r²SCAN run on BaCuSeF (P4/nmm), (100) surface, ending in BaCuSeF over BaCuSeF, from the bulk band edges finished: electron affinity = 1.5 eV